With PBEsol, we obtain for ThCr2Si2-type BaPd$_{2}$As$_{2}$ (under 3 GPa) a volume per atom of 19.9 Å³/atom.